Computed values

According to transition-state theory on rev-vdW-DF2//r2SCAN+rVV10, the reaction O-GeH3* + NH3 → O-GeH2(NH2)* + H2 (co-reactant's ligand exchange; following O-H* + Ge2H6 → O-GeH3* + GeH4; the grafted Ge is bonded to one O of the surface; GeH3 = germyl) on hydroxylated α-cristobalite SiO$_{2}$(101) (single silanols, 4.9 OH/nm²) (A$_{cell}$ = 1.63 nm²) (remark: r2SCAN+rVV10 missed its lab check on barriers) has a log10 of the number of barrier crossings per second per free site from the gas at 1 Torr and 100 °C of -12.9, a log10 of the number of barrier crossings per second per free site from the gas at 1 Torr and 200 °C of -10.1, a log10 of the number of barrier crossings per second per free site from the gas at 1 Torr and 300 °C of -8.2, a log10 of the number of barrier crossings per second per free site from the gas at 1 Torr and 400 °C of -6.9, a log_10 k(100 °C) for barrier crossing by the adsorbed reactant (k in s⁻¹) of -11.6 and a log_10 k(200 °C) for barrier crossing by the adsorbed reactant (k in s⁻¹) of -7.0.